{"formula": "L21 TiAlRu2", "xc": "r2SCAN meta-GGA", "compression modulus [GPa]": 227}
{"formula": "Ga3PAs2", "sg": "No. 119", "xc": "GFN1-xTB (tight binding)", "compression modulus [GPa]": 60}
{"formula": "In3Al3PSb5", "sg": "No. 6", "xc": "PET-OMAD-S (machine-learned potential)", "compression modulus [GPa]": 49}
{"formula": "Co2ZnAs", "sg": "No. 225", "xc": "MACE-MPA-0 (machine-learned potential)", "compression modulus [GPa]": 172}